Relaxed structures from a DFT study of interstitial H near the interface of SiO2 on the polar faces of Al0.25Ga0.75N

They can include metastable forms and reference structures, such as a clean host or a free molecule. Learned potentials proposed many of the starting structures, and made any amorphous part.

A periodic cell (Al20Ga59H7N75O73Si33, charge +1), relaxed in r2SCAN:
267
Lattice="11.4786 0 0 -0.4415 11.4701 0 0.8757 -0.6175 24.9292" pbc="T T T"
N 2.306 8.83 0.448
N 8.497 7.167 0.49
N 4.629 11.057 0.59
N 9.407 4.152 0.677
N 6.245 4.891 0.737
N 3.299 5.711 0.713
N 0.163 6.44 0.698
N 5.423 7.928 0.685
N 1.037 3.393 0.837
N 10.757 9.555 0.835
N 7.79 10.322 0.847
N 1.887 0.414 0.867
N 10.381 1.128 0.917
N 7.231 1.897 0.867
N 4.136 2.691 0.952
Ga 8.035 5.399 1.245
Ga 10.297 7.706 1.223
Ga 4.099 9.295 1.207
Ga 6.798 0.078 1.345
Ga 3.75 0.842 1.301
Ga 11.158 4.696 1.328
Ga 1.923 7.024 1.254
Ga 7.226 8.508 1.292
Al 1.055 10.062 1.26
Al 0.597 1.657 1.442
Ga 9.024 2.388 1.389
Ga 2.787 3.973 1.413
Al 5.023 6.167 1.365
Al 9.496 10.852 1.422
Ga 5.916 3.169 1.481
N 8.044 5.449 3.239
N 1.979 7.013 3.247
N 10.284 7.722 3.208
N 7.172 8.481 3.246
N 4.117 9.23 3.235
N 1.107 9.984 3.185
N 6.783 0.088 3.316
N 3.735 0.855 3.298
N 0.632 1.651 3.31
N 8.989 2.409 3.337
N 11.179 4.692 3.279
N 5.013 6.217 3.269
N 9.462 10.798 3.299
N 5.919 3.213 3.398
N 2.811 4.004 3.351
Ga 1.942 0.327 3.847
Al 5.441 7.981 3.844
Ga 10.333 1.127 3.918
Ga 7.226 1.892 3.938
Ga 4.131 2.673 3.916
Ga 1.037 3.439 3.938
Ga 9.403 4.214 3.914
Al 6.329 4.981 3.909
Al 3.269 5.754 3.897
Ga 0.172 6.483 3.864
Ga 8.527 7.221 3.883
Al 2.379 8.759 3.86
Ga 10.793 9.5 3.852
Ga 7.686 10.264 3.887
Ga 4.583 11.022 3.905
N 1.922 0.342 5.8
N 6.337 4.979 5.812
N 3.242 5.769 5.808
N 0.194 6.455 5.847
N 8.535 7.251 5.844
N 5.438 8.016 5.759
N 2.4 8.738 5.792
N 10.793 9.514 5.807
N 7.658 10.299 5.847
N 10.326 1.117 5.86
N 7.215 1.868 5.876
N 4.126 2.683 5.861
N 1.005 3.449 5.876
N 9.455 4.224 5.867
N 4.613 11.017 5.964
Al 6.859 0.115 6.4
Ga 3.648 0.908 6.391
Ga 9.002 2.415 6.449
Al 11.193 4.705 6.448
Al 1.928 6.985 6.418
Al 4.134 9.196 6.384
Ga 9.458 10.781 6.442
Ga 0.616 1.632 6.471
Ga 5.912 3.198 6.477
Ga 2.784 3.979 6.452
Ga 8.093 5.47 6.511
Ga 5.023 6.244 6.499
Ga 10.315 7.747 6.454
Ga 7.192 8.507 6.489
Ga 1.065 10.035 6.454
N 6.836 0.132 8.319
N 11.197 4.675 8.336
N 1.941 6.974 8.326
N 4.182 9.211 8.326
N 3.672 0.907 8.388
N 0.671 1.579 8.42
N 8.993 2.392 8.373
N 5.877 3.231 8.438
N 2.825 3.923 8.392
N 10.288 7.781 8.407
N 1.089 10.105 8.428
N 9.456 10.771 8.383
Ga 4.597 11.066 8.365
N 8.046 5.452 8.468
N 5.069 6.258 8.502
N 7.138 8.492 8.463
Al 4.133 2.687 8.948
Ga 0.125 6.47 8.944
Ga 2.384 8.766 8.937
Ga 10.324 1.107 8.975
Ga 7.227 1.932 9.023
Ga 1.041 3.398 9.037
Ga 9.431 4.175 9.019
Ga 3.282 5.692 9.034
Ga 7.685 10.278 9.005
Al 1.974 0.374 9.069
Al 6.332 4.96 9.131
Ga 8.526 7.246 9.105
Ga 10.793 9.543 9.082
Al 5.434 8.014 9.167
H 4.313 10.886 10.355
N 4.096 2.721 10.783
N 10.309 1.12 10.879
N 9.438 4.107 10.93
N 0.155 6.495 10.869
N 2.377 8.693 10.874
N 7.693 10.3 10.923
N 2.02 0.399 11.026
N 7.257 1.917 10.975
N 0.997 3.313 10.984
N 3.206 5.725 11.023
N 8.537 7.253 11.048
N 6.324 4.933 11.095
N 10.838 9.585 11.083
Al 1.873 6.954 11.195
N 5.336 8.08 11.168
N 4.512 11.011 11.347
Ga 11.201 4.677 11.528
Ga 6.84 0.13 11.569
Al 0.555 1.544 11.569
Al 9.035 2.374 11.564
Ga 5.827 3.091 11.577
Ga 1.182 10.057 11.611
Ga 9.445 10.835 11.556
Ga 3.783 1.073 11.667
Ga 2.747 3.903 11.655
Ga 8.17 5.413 11.666
Ga 7.22 8.543 11.698
Ga 4.982 6.202 11.811
Ga 10.334 7.744 11.753
Al 3.912 9.248 11.819
O 5.037 1.973 13.051
O 11.726 0.94 13.181
O 9.327 2.118 13.25
H 2.812 3.758 13.171
O 2.597 9.69 13.162
O 7.007 0.006 13.335
O 11.393 5.143 13.264
H 10.53 7.862 13.267
O 8.698 5.254 13.378
O 7.502 8.936 13.46
O 4.988 6.029 13.633
O 9.112 11.02 13.758
Si 10.312 1.072 13.972
Si 7.515 10.421 14.073
Si 10.086 5.232 14.196
O 3.291 7.691 14.638
Si 5.193 2.27 14.672
Si 2.984 9.264 14.736
O 6.373 3.406 14.767
O 4.374 10.064 14.879
Si 4.147 6.344 14.977
O 3.716 2.705 15.159
O 10.15 3.986 15.216
O 2.999 5.22 15.244
O 10.098 6.543 15.182
O 10.637 1.449 15.504
O 5.607 1.012 15.579
O 6.902 10.457 15.581
O 1.147 3.239 15.686
Si 2.679 3.746 15.838
O 7.754 5.575 15.891
O 1.897 9.538 15.884
Si 5.355 10.907 15.864
Si 11.063 2.949 16.021
Si 7.119 4.064 16.069
O 5.049 6.575 16.34
Si 8.947 6.656 16.297
O 8.632 8.253 16.526
O 8.129 2.993 16.736
O 10.916 9.642 16.654
O 5.916 4.26 17.143
Si 0.95 9.384 17.21
O 4.836 10.546 17.341
O 2.966 3.781 17.404
Si 9.467 9.381 17.36
O 10.614 3.059 17.583
O 8.607 10.734 17.625
Si 5.583 5.755 17.674
O 9.464 6.165 17.753
O 1.059 7.921 17.937
Si 9.057 2.954 18.08
O 1.403 10.53 18.281
O 6.913 6.271 18.493
O 4.378 5.632 18.733
Si 3.12 4.605 18.764
Si 5.344 -0.461 18.895
O 8.875 1.575 18.877
Si 8.421 5.767 18.932
O 9.878 8.908 18.86
Si 8.455 0.027 18.952
O 1.815 5.531 18.991
O 6.876 -0.07 19.127
O 4.459 0.887 19.106
O 8.561 4.153 19.068
Si 1.373 7.055 19.299
Si 1.661 -0.375 19.806
O 3.381 3.428 19.825
O 4.432 9.73 19.792
O 2.084 1.173 20.002
O 2.599 7.804 20.036
Si 3.571 1.848 20.087
Si 9.931 9.836 20.202
O 11.165 10.871 20.231
O 8.894 6.481 20.297
O 11.568 6.883 20.291
O 8.623 10.765 20.266
Si 3.261 9.106 20.727
O 2.131 10.258 20.845
Si 10.174 7.117 21.064
O 10.015 8.708 21.336
O 4.348 1.886 21.501
O 5.807 -0.259 22.07
O 3.656 8.667 22.249
Si 5.262 1.153 22.586
O 10.107 6.45 22.572
O 5.354 4.174 23.226
O 1.563 7.308 23.24
O 6.157 8.633 23.157
O 11.491 4.265 23.275
O 2.758 4.694 23.338
O 6.456 1.928 23.373
O 10.201 1.905 23.379
O 8.789 4.1 23.376
O 7.401 6.244 23.397
O 1.563 0.873 23.491
O 4.684 6.602 23.534
Si 2.709 8.373 23.549
Ga 6.029 10.371 23.511
O 8.213 -0.565 23.573
O 8.732 8.319 23.586
O 10.348 10.338 23.617
O 4.15 0.635 23.733
Ga 7.027 3.712 23.711
Ga 1.194 5.567 23.666
Si 8.959 6.732 23.679
O 2.007 9.853 23.692
Si 10.217 3.453 23.785
Si 4.209 5.067 23.837
Si 6.154 7.23 23.832
Ga 11.293 0.584 23.86
Si 2.73 -0.061 24.03
Si 8.873 9.851 23.998
H 1.942 2.768 24.74
H 11.576 9.028 24.742
H 8.068 1.246 24.77
H 5.103 2.111 24.867

A periodic cell (Al20Ga59H7N75O73Si33, charge -1), relaxed in r2SCAN:
267
Lattice="11.4786 0 0 -0.4415 11.4701 0 0.8757 -0.6175 24.9292" pbc="T T T"
N 2.319 8.822 0.444
N 8.507 7.157 0.497
N 4.644 11.053 0.574
N 9.428 4.141 0.672
N 6.259 4.879 0.735
N 3.315 5.699 0.714
N 0.18 6.43 0.698
N 5.434 7.923 0.683
N 1.058 3.381 0.843
N 10.773 9.55 0.835
N 7.808 10.324 0.845
N 1.903 0.41 0.858
N 10.401 1.119 0.916
N 7.25 1.896 0.855
N 4.156 2.683 0.936
Ga 10.317 7.699 1.232
Ga 4.113 9.293 1.217
Ga 6.812 0.08 1.346
Ga 3.768 0.838 1.308
Ga 11.178 4.685 1.34
Ga 8.051 5.384 1.255
Ga 1.942 7.015 1.266
Ga 7.239 8.509 1.306
Al 1.072 10.058 1.271
Ga 9.041 2.379 1.403
Ga 2.811 3.959 1.429
Al 5.041 6.16 1.373
Al 9.513 10.845 1.438
Al 0.618 1.646 1.459
Ga 5.93 3.158 1.495
N 8.069 5.433 3.234
N 2.006 7.001 3.243
N 10.315 7.713 3.204
N 7.196 8.476 3.247
N 4.137 9.221 3.209
N 1.13 9.979 3.184
N 6.807 0.085 3.289
N 3.757 0.85 3.274
N 0.66 1.638 3.319
N 9.013 2.397 3.342
N 11.205 4.68 3.28
N 5.04 6.209 3.268
N 9.484 10.789 3.304
N 5.939 3.2 3.402
N 2.842 3.989 3.358
Ga 1.984 0.32 3.88
Ga 10.361 1.115 3.94
Ga 9.43 4.201 3.93
Al 6.354 4.969 3.922
Al 3.298 5.742 3.912
Ga 0.202 6.471 3.879
Ga 8.557 7.208 3.881
Al 5.458 7.981 3.856
Al 2.407 8.752 3.866
Ga 10.818 9.495 3.868
Ga 7.698 10.271 3.905
Ga 4.606 11.018 3.913
Ga 7.245 1.872 3.961
Ga 4.155 2.645 3.954
Ga 1.067 3.428 3.955
N 1.984 0.334 5.819
N 6.372 4.971 5.812
N 3.279 5.755 5.81
N 0.239 6.439 5.846
N 8.586 7.226 5.821
N 5.461 8.024 5.756
N 2.427 8.729 5.773
N 10.818 9.507 5.813
N 7.671 10.31 5.849
N 10.366 1.106 5.87
N 7.236 1.844 5.886
N 4.155 2.644 5.888
N 1.041 3.44 5.882
N 9.494 4.21 5.872
N 4.641 11.006 5.867
Al 1.977 6.984 6.429
Al 4.162 9.245 6.415
Al 6.814 0.088 6.464
Ga 3.744 0.831 6.501
Ga 0.67 1.616 6.484
Ga 9.025 2.396 6.458
Ga 5.941 3.186 6.495
Ga 2.827 3.96 6.473
Al 11.234 4.693 6.472
Ga 8.127 5.456 6.522
Ga 5.061 6.252 6.513
Ga 10.359 7.73 6.461
Ga 7.242 8.497 6.454
Ga 1.104 10.026 6.462
Ga 9.47 10.772 6.466
N 6.835 0.135 8.34
N 1.988 6.964 8.332
N 4.154 9.204 8.284
N 3.731 0.873 8.446
N 0.714 1.574 8.422
N 9.031 2.391 8.371
N 5.913 3.231 8.444
N 2.864 3.929 8.404
N 11.246 4.668 8.358
N 10.363 7.75 8.403
N 7.271 8.446 8.38
N 1.116 10.097 8.424
N 9.478 10.76 8.4
N 8.096 5.428 8.473
N 5.133 6.269 8.491
Ga 2.416 8.764 8.94
Ga 10.364 1.106 8.955
Ga 7.26 1.912 9.022
Al 4.165 2.667 8.95
Ga 9.478 4.159 9.035
Ga 3.35 5.705 9.05
Ga 0.205 6.459 8.979
Ga 7.657 10.252 9.021
Ga 4.669 11 9.02
Al 2.017 0.362 9.092
Ga 1.089 3.383 9.066
Al 6.368 4.959 9.142
Ga 8.601 7.225 9.092
Al 5.557 8.087 9.114
Ga 10.839 9.526 9.066
H 5.767 9.672 9.851
N 4.121 2.74 10.78
N 10.35 1.142 10.854
N 9.501 4.099 10.949
N 0.279 6.515 10.908
N 2.548 8.745 10.929
N 2.015 0.399 11.04
N 7.308 1.909 10.974
N 1.032 3.3 11.018
N 3.27 5.722 11.031
N 8.639 7.225 11.034
N 10.927 9.56 11.044
N 7.788 10.284 10.957
N 6.375 4.891 11.106
N 4.568 11.12 11.063
N 5.523 7.883 11.158
Al 4.331 9.293 11.208
Al 2.004 7.009 11.263
Ga 9.548 10.826 11.403
Ga 6.866 0.112 11.546
Ga 11.266 4.692 11.544
Ga 3.813 1.03 11.561
Al 0.571 1.52 11.616
Al 9.065 2.36 11.574
Ga 5.861 3.058 11.573
Ga 8.212 5.399 11.645
Ga 2.795 3.902 11.656
Ga 10.418 7.75 11.748
Ga 7.331 8.507 11.712
Ga 1.245 10.057 11.723
Ga 5.041 6.147 11.857
O 5.032 1.991 13.037
O 11.608 0.833 13.183
H 2.818 3.82 13.179
O 6.942 -0.065 13.317
O 9.277 2.054 13.265
O 11.369 5.142 13.295
H 10.54 7.867 13.267
O 8.664 5.251 13.383
O 1.77 9.739 13.446
O 7.504 8.894 13.489
O 4.94 5.988 13.688
Si 10.224 0.999 14.037
Si 7.423 10.374 14.126
O 8.985 11.006 14.093
Si 10.049 5.246 14.197
O 3.221 7.76 14.486
Si 5.133 2.302 14.641
O 6.323 3.43 14.745
Si 2.692 9.292 14.675
O 4.03 10.228 14.709
Si 4.044 6.426 14.951
O 3.671 2.795 15.14
O 10.085 4.015 15.238
O 10.046 6.561 15.184
O 2.889 5.313 15.278
O 10.625 1.482 15.531
O 5.509 1.034 15.558
O 6.612 10.331 15.555
O 1.088 3.297 15.709
Si 5.094 10.896 15.746
Si 2.621 3.813 15.829
O 7.664 5.64 15.862
Si 11.007 2.981 16.032
Si 7.032 4.127 16.03
O 1.926 9.389 16.089
Si 8.875 6.69 16.27
O 4.913 6.674 16.352
O 8.568 8.286 16.499
O 8.039 3.065 16.715
O 10.88 9.633 16.659
O 5.815 4.336 17.089
O 4.562 10.536 17.237
Si 0.876 9.336 17.291
Si 9.411 9.413 17.316
O 2.906 3.811 17.402
O 8.553 10.775 17.535
O 10.523 3.082 17.596
Si 5.474 5.818 17.647
O 9.363 6.193 17.739
O 0.916 7.875 18.026
Si 8.954 2.988 18.056
O 1.286 10.493 18.373
O 6.813 6.311 18.478
O 4.298 5.648 18.74
Si 8.334 0.032 18.848
O 8.707 1.595 18.82
Si 3.056 4.602 18.777
O 9.785 8.958 18.836
Si 4.756 10.983 18.778
O 6.755 -0.154 18.948
Si 8.317 5.794 18.911
O 4.371 0.889 19.058
O 8.459 4.179 19.059
O 1.739 5.498 19.065
Si 1.288 7.022 19.36
O 4.303 9.741 19.742
O 3.321 3.407 19.821
Si 1.562 -0.392 19.883
O 2.031 1.147 20.067
Si 3.52 1.828 20.083
O 2.522 7.78 20.074
Si 9.809 9.868 20.186
O 8.499 10.801 20.186
O 8.796 6.494 20.284
O 11.481 6.874 20.345
O 11.056 10.889 20.307
Si 3.186 9.098 20.732
O 2.033 10.223 20.908
Si 10.067 7.129 21.063
O 9.866 8.722 21.308
O 4.354 1.861 21.465
O 5.819 -0.279 22.056
O 3.647 8.662 22.237
Si 5.267 1.135 22.56
O 10.05 6.45 22.56
O 6.151 8.622 23.147
O 5.362 4.17 23.222
O 1.572 7.299 23.24
O 6.46 1.92 23.338
O 11.483 4.285 23.261
O 2.767 4.681 23.339
O 10.237 1.902 23.365
O 8.792 4.073 23.373
O 7.393 6.232 23.405
O 1.573 0.858 23.477
O 4.682 6.595 23.534
Ga 6.036 10.362 23.512
O 8.225 -0.578 23.553
O 8.718 8.313 23.609
Si 2.719 8.363 23.555
O 10.356 10.327 23.603
O 4.154 0.627 23.707
Ga 7.031 3.697 23.719
Ga 1.208 5.559 23.675
Si 8.943 6.727 23.702
O 2.017 9.842 23.696
Si 10.228 3.447 23.785
Si 4.218 5.057 23.845
Si 6.151 7.226 23.838
Ga 11.309 0.571 23.868
Si 2.741 -0.07 24.028
Si 8.884 9.847 24.004
H 1.965 2.754 24.747
H 11.592 9.025 24.744
H 8.092 1.251 24.759
H 5.12 2.106 24.851

A periodic cell (Al20Ga59H7N75O73Si33, charge -1), relaxed in r2SCAN:
267
Lattice="11.4786 0 0 -0.4415 11.4701 0 0.8757 -0.6175 24.9292" pbc="T T T"
N 2.294 8.826 0.434
N 8.492 7.164 0.484
N 4.62 11.048 0.571
N 9.401 4.144 0.67
N 6.239 4.884 0.733
N 3.291 5.706 0.71
N 0.157 6.433 0.698
N 5.419 7.92 0.672
N 7.223 1.892 0.85
N 1.029 3.383 0.836
N 10.751 9.551 0.83
N 7.784 10.313 0.827
N 1.872 0.403 0.851
N 10.371 1.122 0.911
N 4.128 2.686 0.936
Ga 10.291 7.7 1.234
Ga 4.091 9.286 1.212
Ga 6.79 0.074 1.341
Ga 3.74 0.837 1.3
Ga 11.15 4.686 1.341
Ga 8.03 5.393 1.252
Ga 1.917 7.019 1.27
Ga 7.216 8.502 1.302
Al 1.048 10.053 1.276
Ga 9.01 2.38 1.399
Ga 2.781 3.963 1.422
Al 5.016 6.163 1.372
Al 9.485 10.844 1.427
Al 0.588 1.647 1.451
Ga 5.906 3.158 1.488
N 8.036 5.438 3.231
N 10.273 7.709 3.205
N 7.156 8.47 3.243
N 4.103 9.214 3.205
N 1.1 9.968 3.186
N 6.773 0.078 3.283
N 3.72 0.844 3.264
N 0.618 1.639 3.308
N 8.972 2.396 3.335
N 2.804 3.989 3.348
N 11.168 4.679 3.282
N 5.002 6.211 3.267
N 1.971 7.001 3.251
N 9.447 10.787 3.293
N 5.907 3.2 3.393
Ga 1.939 0.318 3.864
Ga 10.318 1.116 3.933
Ga 4.119 2.645 3.936
Ga 9.39 4.196 3.932
Al 6.318 4.97 3.913
Al 3.261 5.735 3.915
Ga 0.163 6.47 3.881
Ga 8.512 7.21 3.892
Al 5.42 7.98 3.867
Al 2.382 8.75 3.884
Ga 10.779 9.492 3.861
Ga 7.663 10.261 3.902
Ga 4.569 11.012 3.907
Ga 7.206 1.866 3.959
Ga 1.032 3.425 3.954
N 1.913 0.324 5.793
N 6.327 4.98 5.796
N 3.233 5.739 5.814
N 8.523 7.234 5.839
N 5.411 8.025 5.775
N 2.407 8.726 5.807
N 10.77 9.498 5.802
N 7.63 10.288 5.841
N 10.304 1.105 5.861
N 7.182 1.831 5.881
N 4.113 2.637 5.859
N 1 3.432 5.88
N 9.44 4.199 5.873
N 0.188 6.436 5.85
N 4.594 11.003 5.857
Al 1.933 6.968 6.433
Ga 1.052 10.017 6.448
Ga 9.426 10.769 6.449
Al 6.772 0.069 6.456
Ga 3.678 0.829 6.455
Ga 0.604 1.611 6.474
Ga 8.957 2.383 6.483
Ga 5.892 3.191 6.478
Ga 2.795 3.932 6.489
Al 11.184 4.678 6.464
Ga 8.078 5.452 6.521
Ga 5.011 6.243 6.51
Ga 10.301 7.729 6.458
Ga 7.175 8.497 6.497
Al 4.145 9.263 6.469
N 6.818 0.046 8.313
N 11.186 4.645 8.345
N 1.937 6.944 8.333
N 3.575 0.855 8.364
N 0.613 1.567 8.412
N 8.93 2.367 8.395
N 5.874 3.299 8.395
N 2.848 3.867 8.418
N 10.277 7.751 8.402
N 4.187 9.262 8.376
N 1.051 10.064 8.407
N 9.445 10.751 8.384
N 8.047 5.442 8.47
N 5.057 6.261 8.5
N 7.14 8.459 8.46
Ga 0.119 6.444 8.939
Ga 2.402 8.763 8.909
Al 1.917 0.346 9.017
Ga 10.274 1.101 8.976
Al 4.206 2.574 9.011
Ga 1.055 3.369 9.046
Ga 9.405 4.137 9.027
Ga 3.287 5.645 9.042
Ga 7.66 10.263 8.993
Ga 7.095 1.871 9.07
Al 6.324 4.965 9.126
Ga 8.517 7.227 9.11
Ga 10.775 9.516 9.064
Ga 4.587 11.164 9.062
Al 5.414 8.026 9.151
H 5.412 1.372 9.693
N 2.352 8.683 10.846
N 10.303 1.11 10.886
N 4.024 2.769 10.863
N 9.434 4.105 10.943
N 0.147 6.481 10.865
N 7.677 10.29 10.921
N 1.976 0.37 10.97
N 7.298 1.928 11.037
N 0.98 3.298 10.995
N 3.2 5.724 11.032
N 6.315 4.928 11.098
N 8.532 7.237 11.054
N 10.816 9.563 11.066
N 4.518 10.973 11.093
Al 1.87 6.951 11.16
N 5.342 8.063 11.153
Ga 6.776 0.128 11.549
Ga 3.797 0.982 11.452
Ga 11.195 4.667 11.52
Ga 1.166 10.04 11.549
Ga 9.423 10.822 11.505
Al 0.554 1.524 11.559
Al 9.04 2.37 11.585
Ga 5.819 3.068 11.594
Ga 2.715 3.909 11.709
Ga 8.156 5.398 11.672
Ga 10.326 7.731 11.741
Ga 7.212 8.539 11.69
Al 3.93 9.3 11.679
Ga 4.976 6.205 11.799
O 5.136 2.004 13.074
O 2.659 9.677 13.128
O 11.746 0.922 13.182
H 2.686 3.872 13.234
O 6.978 -0.055 13.32
O 9.371 2.14 13.275
O 11.389 5.135 13.264
H 10.543 7.849 13.254
O 8.693 5.255 13.398
O 7.542 8.912 13.461
O 4.992 6.055 13.639
O 9.11 11.029 13.786
Si 10.335 1.063 13.972
Si 7.526 10.405 14.055
Si 10.09 5.233 14.195
Si 5.254 2.291 14.668
O 3.327 7.719 14.73
Si 3.014 9.291 14.704
O 6.417 3.445 14.813
O 4.373 10.119 14.914
Si 4.182 6.364 14.995
O 3.774 2.723 15.173
O 10.178 4.009 15.25
O 10.114 6.551 15.185
O 3.036 5.244 15.296
O 10.677 1.456 15.507
O 5.675 1.049 15.609
O 6.929 10.45 15.578
O 1.187 3.249 15.695
Si 2.725 3.75 15.837
O 1.888 9.569 15.837
O 7.787 5.583 15.94
Si 5.396 10.937 15.861
Si 11.101 2.955 16.017
Si 7.16 4.068 16.11
Si 8.979 6.668 16.309
O 5.109 6.565 16.356
O 8.65 8.263 16.541
O 10.921 9.672 16.663
O 8.175 2.993 16.769
O 5.975 4.253 17.209
Si 0.971 9.409 17.173
O 3.001 3.766 17.413
Si 9.476 9.398 17.366
O 4.909 10.572 17.357
O 10.667 3.053 17.592
Si 5.626 5.757 17.696
O 8.61 10.746 17.651
O 9.506 6.192 17.77
O 1.074 7.947 17.919
Si 9.115 2.96 18.099
O 1.437 10.547 18.254
O 6.95 6.28 18.529
O 4.407 5.64 18.744
Si 3.147 4.615 18.756
Si 5.38 -0.437 18.903
O 8.926 1.587 18.911
Si 8.465 5.781 18.944
O 9.887 8.915 18.865
Si 8.481 0.045 18.983
O 1.842 5.551 18.961
O 4.481 0.907 19.099
O 8.627 4.168 19.084
O 6.903 -0.029 19.184
Si 1.397 7.074 19.274
Si 1.687 -0.362 19.777
O 3.393 3.448 19.837
O 4.457 9.751 19.795
O 2.104 1.187 19.98
O 2.625 7.824 20.007
Si 3.589 1.865 20.079
Si 9.963 9.843 20.202
O 11.188 10.888 20.195
O 8.931 6.499 20.31
O 11.601 6.886 20.28
O 8.653 10.768 20.29
Si 3.28 9.118 20.72
O 2.147 10.27 20.822
Si 10.216 7.125 21.073
O 10.08 8.719 21.337
O 4.36 1.887 21.493
O 5.795 -0.273 22.076
O 3.653 8.66 22.24
Si 5.259 1.144 22.587
O 10.13 6.455 22.578
O 6.16 8.62 23.137
O 5.35 4.165 23.227
O 1.563 7.3 23.224
O 11.487 4.262 23.268
O 2.756 4.693 23.329
O 6.459 1.922 23.358
O 10.206 1.905 23.359
O 8.785 4.089 23.362
O 7.409 6.242 23.385
O 8.207 -0.577 23.547
O 1.552 0.866 23.472
O 4.689 6.592 23.521
Si 2.701 8.371 23.545
Ga 6.02 10.355 23.52
O 8.741 8.318 23.554
O 10.34 10.341 23.597
O 4.132 0.64 23.72
Ga 7.024 3.707 23.722
Ga 1.192 5.562 23.677
Si 8.965 6.734 23.677
O 2.002 9.853 23.657
Si 10.214 3.448 23.784
Si 4.207 5.062 23.84
Si 6.157 7.222 23.826
Ga 11.286 0.583 23.868
Si 2.717 -0.066 24.022
Si 8.87 9.847 23.987
H 1.932 2.759 24.74
H 11.573 9.022 24.738
H 8.062 1.246 24.754
H 5.09 2.116 24.852
